DFT results

Q: What does DD-PBE0 on HSE06 geometries give for the (F_O + Mg_Al) complex in alpha-Al₂O₃ (charge +1, spin 1/2, about C1 symmetry, nucleus: Mg with 1 F at 1.93 Å and 5 O at 1.93 to 2.22 Å, part of the defect, 2.22 Å from the atom with the most spin) (remark: HSE06, which gave the structure, may spread the hole too far)?
A: The quadrupole coupling eQVzz/h of ²⁵Mg is 17.2 MHz and the net spin on the atom (in its Voronoi cell) is 0.006 electrons.